r²SCAN+rVV10 run on HCl-modified GaN(0001) (3.8 HCl adsorbed per nm², top Ga initially 75% OH-capped and 25% H2O-capped), lateral cell area of 1.05 nm² (remark: a rebuilt layer, which a real surface needn't reach; the polar slab has an unscreened field; the starting surface has a lower form) finished: q_H from Bader charge analysis, averaged over added H with 1 N in the first coordination shell = 0.41 e